DFT results

Calculations on Pd4AuSn [C2/m] (+0.75% strain applied along the [001] axis) with r2SCAN meta-GGA yield a density of states within about 0.2 eV of the Fermi level of 0.374 states/eV per atom, an energy relative to the unstrained cell of 0.228 meV/atom and a uniaxial stress, positive in tension of 0.627 GPa.
With DFT (PBEsol), we obtain for tetragonal Pt2Si (uniaxial [001] strain of +2%, laterally clamped) a density of states within about 0.2 eV of the Fermi level of 0.245 states/eV per atom, a mean Fermi velocity of 10.81 10⁵ m/s, a Drude plasma energy (mean over directions) of 7.237 eV, a Drude plasma energy (in the basal plane) of 6.075 eV, a Drude plasma energy (along c) of 9.129 eV and a resistivity times mean free path, ρλ (mean over directions) of 10.99 10⁻¹⁶ Ω m².
Calculations on TiRuAuPt [Pmmm] (cell parameters taken from TiRuIrPt) with DFT (PBEsol) yield a density of states within about 0.2 eV of the Fermi level of 0.648 states/eV per atom, a mean Fermi velocity of 3.491 10⁵ m/s, a Drude plasma energy (mean over directions) of 4.370 eV and a resistivity times mean free path, ρλ (mean over directions) of 10.82 10⁻¹⁶ Ω m².
Calculations on Ta2Zr2CN [P3m1] with SOGGA yield a density of states within about 0.2 eV of the Fermi level of 0.609 states/eV per atom.
With HSE06 hybrid DFT, we obtain for Y3TiO [Pm-3m] a density of states within about 0.2 eV of the Fermi level of 0.651 states/eV per atom, a spin polarisation near the Fermi level of -35.61 % and a largest spin moment on one atom of 2.007 μB.
Calculations on MgNiCuZn [F-43m] (at 5 GPa) with DFT-LDA yield a density of states within about 0.2 eV of the Fermi level of 0.381 states/eV per atom and a mean Fermi velocity of 8.373 10⁵ m/s.
With WC, we obtain for B1 ZrN (+2.25% [001]/[110] shear strain) a density of states within about 0.2 eV of the Fermi level of 0.333 states/eV per atom and a mean Fermi velocity of 10.04 10⁵ m/s.
Calculations on Ca2IrCdC [P4/mmm] (cell parameters taken from Ca2IrAgC) with DFT (PBEsol) yield a density of states within about 0.2 eV of the Fermi level of 0.434 states/eV per atom.
With PBEsol+SOC, we obtain for YLaAl4 [F-43m] (cell parameters taken from YScAl4) a density of states within about 0.2 eV of the Fermi level of 0.647 states/eV per atom.
With AM05, we obtain for SrMg6Al2 [P4/mmm] a density of states within about 0.2 eV of the Fermi level of 0.391 states/eV per atom.
With HSEsol, we obtain for rhombohedral Ni3C (biaxially strained by +1% in the (10-10) plane) a density of states within about 0.2 eV of the Fermi level of 0.365 states/eV per atom, an energy relative to the unstrained cell of 1.406 meV/atom and a mean in-plane stress, positive in tension of 2.615 GPa.
Calculations on LaO2 [I4/mmm] with r2SCAN meta-GGA yield a density of states within about 0.2 eV of the Fermi level of 0.397 states/eV per atom, a mean Fermi velocity of 5.413 10⁵ m/s, a Drude plasma energy (mean over directions) of 5.015 eV, a Drude plasma energy (in the basal plane) of 1.244 eV, a Drude plasma energy (along c) of 8.507 eV and a resistivity times mean free path, ρλ (mean over directions) of 11.68 10⁻¹⁶ Ω m².
Calculations on Sc2C [I41/amd] with r²SCAN-L yield a density of states within about 0.2 eV of the Fermi level of 0.521 states/eV per atom.
With HSE06 hybrid DFT, we obtain for PtSi2 [Fm-3m] a density of states within about 0.2 eV of the Fermi level of 0.231 states/eV per atom.
Calculations on TiO [P-62m] (+1.5% biaxial strain in the (0001) plane) with HSE12 yield a density of states within about 0.2 eV of the Fermi level of 0.057 states/eV per atom, an energy relative to the unstrained cell of 6.664 meV/atom and a mean in-plane stress, positive in tension of 7.278 GPa.
With DFT (PBEsol), we obtain for AgHg2GaO4 [I-42m] a density of states within about 0.2 eV of the Fermi level of 0.313 states/eV per atom.
With DFT (PBEsol), we obtain for Fe2Ni3Cu [P4/mmm] a density of states within about 0.2 eV of the Fermi level of 0.748 states/eV per atom, a spin polarisation near the Fermi level of -37.38 %, a shear modulus (Hill average) of 92.34 GPa, a Young's modulus (Hill average) of 240.4 GPa, an elastic constant C11 of 357.3 GPa and an elastic constant C12 of 72.15 GPa.
Calculations on FrPdS2 [Cmcm] with HISS yield a density of states within about 0.2 eV of the Fermi level of 0.651 states/eV per atom.
Calculations on Be5Zn [F-43m] with HSE06 hybrid DFT yield a density of states within about 0.2 eV of the Fermi level of 0.106 states/eV per atom, a shear modulus (Hill average) of 115.4 GPa, a Young's modulus (Hill average) of 260.5 GPa, an elastic constant C11 of 262.4 GPa, an elastic constant C12 of 44.43 GPa and an elastic constant C44 of 119.8 GPa.
With HSE06 hybrid DFT, we obtain for Cu3Au-type VPt3 (-3% strain applied along the [001] axis) a density of states within about 0.2 eV of the Fermi level of 0.440 states/eV per atom, a spin polarisation near the Fermi level of 55.88 %, a largest spin moment on one atom of 1.924 μB, an energy relative to the unstrained cell of 10.22 meV/atom and a uniaxial stress, positive in tension of -7.160 GPa. Measurements on unstrained VPt3 (phase not stated) find an ordered moment of 1 μB (for V, 1.7 K, atomically ordered).
With r²SCAN+D3(BJ)-ATM+SOC, we obtain for WMoSi2 [Imm2] a density of states within about 0.2 eV of the Fermi level of 0.344 states/eV per atom and a mean Fermi velocity of 4.440 10⁵ m/s.
Calculations on LaScPt2Zn [I-4m2] (ε_biax = +3% in the (001) plane, all other strains zero) with rMS-RPBEl yield a density of states within about 0.2 eV of the Fermi level of 0.733 states/eV per atom, an energy relative to the unstrained cell of 22.15 meV/atom and a mean in-plane stress, positive in tension of 5.402 GPa.
With DFT-LDA, we obtain for D022 VNi3 [I4/mmm] (+3.38% [100]/[001] shear strain) a density of states within about 0.2 eV of the Fermi level of 0.648 states/eV per atom, a mean Fermi velocity of 2.805 10⁵ m/s, an energy relative to the unstrained cell of 5.936 meV/atom and a shear stress of 5.375 GPa.
Calculations on Hf2Al [I4/mmm] with HISS+SOC yield a density of states within about 0.2 eV of the Fermi level of 0.297 states/eV per atom and a mean Fermi velocity of 7.652 10⁵ m/s.